Calculated properties

At the transition-state theory on PBE0-D3(BJ) with Lindemann falloff level, the gas-phase reaction CH2CCHC(CH2)OH → CH2CCHCCH + H2O (remark: the same calculation in ωB97M-V missed its lab check on main-group rates) shows a log10(k/s⁻¹) at 300 °C and 100 Pa N<sub>2</sub> of -12.9.
According to PBEsol on r2SCAN geometries, Sn substituted at the Ta position in non-crystalline Ta<sub>50</sub>N<sub>32</sub>O<sub>18</sub> (mean over sites) (remark: not checked against measurements; a learned potential made the glass) has an energy of substitution with Sn and Ta chemical potentials taken from the bulk elements of 2.63 eV.
At the B3LYP-D4/C-PCM level, the second transition state in the aqueous cleavage of the Si-O bond of Si(OSi(OH)3)F2-OSi(OH)3 (a cluster model of SiO2) by F⁻ (3 further explicit waters, etchant at 1 mol/L, associative path; at this point: Si-O forms) shows an internuclear distance of the scissile Si–O bond to the leaving group of 1.704 Å, an absolute value of the imaginary frequency of 50 cm⁻¹, a Si-O distance (forming bond) of 2.888 Å and an angle of the bond being formed to the leaving-group bond of 78 deg.
According to r2SCAN on HSE06 geometries, the N<sub>i</sub>-N<sub>i</sub> complex in monoclinic HfO<sub>2</sub> (charge -1, spin 1/2, about Ci symmetry, nucleus: O with 3 Hf at 2.03 to 2.22 Å and 1 N at 2.18 Å, 2.18 Å from the atom with the most spin, mean of 2 alike) (remark: in a test radical the isotropic part was over 25% off the all-electron value) has an isotropic ¹⁷O hyperfine constant A<sub>iso</sub> of 1.62 MHz and an electron–nuclear dipolar coupling constant T for ¹⁷O (A∥ = A<sub>iso</sub> + 2T) of 0.21 MHz.
At the ωB97X-D3(BJ) level, gaseous GeH(OH)3 (name: trihydroxygermane) shows a q<sub>Hirshfeld</sub>(Ge) of 0.56 e, a Hirshfeld charge of the monatomic H ligand on the Ge center of -0.03 e and a sum of the O and H Hirshfeld charges in each hydroxo ligand of -0.18 e.
According to PBE0-D3(BJ) on r2SCAN+rVV10 geometries, one CH4 molecule in SiO<sub>2</sub> glass (at one cell's bottleneck, in a ring of 9 Si and 9 O atoms, centred 2.59 Å from the nearest atom of the undisturbed glass, closest contact H to O 2.31 Å) (remark: not checked against measurements; a learned potential made the glass) has a gas permeation barrier, taken as the maximum insertion energy along the easiest path through the glass with respect to the free gas of 0.20 eV and an activation energy for diffusion, from the most stable site to the top of the easiest path through the glass of 0.54 eV.
At the r2SCAN ΔSCF on r2SCAN+rVV10 geometries level, a surface Si atom (bonded to 4 Ni and Si, and to O of the adsorbate; 0.1 Å above the adsorbate-free surface's top heavy atom) beside intact adsorbed acetic acid on NiSi(010) (clean surface, Pnma indexing, b = shortest axis) (coverage 0.89 per nm²) (remark: its lab check passed, but had no case like this; the thin slab distorts; the surface is metastable, as it has a lower form; at best metastable, as a reacted form is lower) shows a Si 2p3/2 binding energy (referenced to the Fermi level, calibrated to one measured line) of 99.88 eV, a Si 2p3/2 core-level shift with respect to the substrate line of 0.31 eV, an initial-state contribution to the Si 2p3/2 core-level shift relative to the substrate peak of 0.09 eV and a final-state (screening) contribution to the Si 2p3/2 binding energy shift from the substrate line of 0.22 eV.
At the ωB97M-V/C-PCM//B3LYP-D4 level, H<sub>3</sub>O⁺-mediated Si–O bond hydrolysis in Si(CH<sub>3</sub>)<sub>2</sub>(OH)–OSi(OH)<sub>3</sub> (low-k SiCOH cluster model) in aqueous solution (3 further explicit waters, etchant at 1 mol/L, associative path) (remark: this method missed its lab check; probably too high, as the hydronium must stay beside the bond) shows a Gibbs free energy barrier at 25 °C (largest rise from the reactants or any preceding minimum) of 93.4 kJ mol⁻¹ and a log10 of the Eyring rate constant per bond (s⁻¹) at 25 °C and 1 M etchant of -3.6.
According to RPBE ΔSCF on r2SCAN+rVV10 geometries, a C atom (in C3H9Si; bonded to 3 H and Si; one of 3 alike) of the adsorbed product of the step SiMe3Cl → SiMe3* + Cl* on bare TiN(100) (coverage 0.86 per nm²) (remark: its lab check passed, but had no case like this; the product may have lower forms) has a C 1s binding energy (referenced to the Fermi level, calibrated to one measured line) of 285.15 eV.
According to HSE06 on r2SCAN geometries, an O atom (bonded to 2 Ga and 1 Zn at 1.85 to 1.94 Å) in amorphous indium gallium zinc oxide with an atomic ratio of In:Ga:Zn = 1:1:4 (defect-free, quenched sample 3) (remark: such values missed their lab check; a learned potential made the glass) has a ¹⁷O QCC (C_Q) of 5.72 MHz.
At the optB88-vdW//r2SCAN+rVV10 level, the reaction [C5H7O2]* + Hf(NMe2)4 → NMe2* + [C5H7O2]Hf(NMe2)3* (Hf(NMe2)4 = tetrakis(dimethylamido)hafnium) at a full inhibitor layer of acetylacetone (enol) (bound by Hacac + OH* → C5H7O2* + H2O; 2.0 per nm²), less one molecule per cell, on amorphous TiO<sub>2</sub> film surface with an areal OH density of 4.1/nm² (1.46 nm² cell) (remark: not checked against measurements; from a constrained structure, not a true saddle; one patch of a glass that a learned potential made) shows a ΔE‡ relative to the separated reactants of -0.56 eV and an energy barrier with respect to the adsorbed state of 1.35 eV.
At the transition-state theory on rev-vdW-DF2//r2SCAN+rVV10 level, the reaction O-H* + MoCl5 → O-MoCl4* + HCl at a full inhibitor layer of bis(dimethylamino)dimethylsilane (bound by SiMe2(NMe2)2 + H* → SiC4H12N* + C2H7N; 2.3 per nm²) on hydroxylated monoclinic ZrO2(-111), with 4.5 bridging OH per nm² (1.33 nm² cell, gas at 10 Pa) (remark: not checked against measurements; a structure isn't fully relaxed; from a constrained structure, not a true saddle; the final products' energy is unknown; the reference layer relaxed to a lower form; with estimated vibrations) shows a base-10 logarithm of the per-site net rate in s⁻¹ at 250 °C, assuming no competing reactions of -30.5, a base-10 logarithm of the per-site net rate in s⁻¹ at 400 °C, assuming no competing reactions of -23.8 and a base-10 logarithm of the per-site net rate in s⁻¹ at 550 °C, assuming no competing reactions of -19.5.